Simulation summary

reaction Ru(CH2CHCHCH2)(PhEt)(g) + 8 H2(g) → Ru(s) + 4 C2H4(g) + 4 CH4(g), PhEt: ethylbenzene by CCSD(T) with measured sublimation enthalpies => 298 K reaction enthalpy -3.06 eV
hydrogenated silicon nitride glass (SiN:H, H atomic fraction 20%) represented by Si44N62H26, one Xe atom, lowest-energy solute site in one amorphous cell, centred 2.13 Å from the nearest atom of the solute-free host, minimum solute–host separation r(Xe–H) = 2.40 Å by r²SCAN on r²SCAN+rVV10 geometries (remark: not checked against measurements; the glass is a bond-switching model) => insertion energy (from the gas phase, negative when bound) 1.79 eV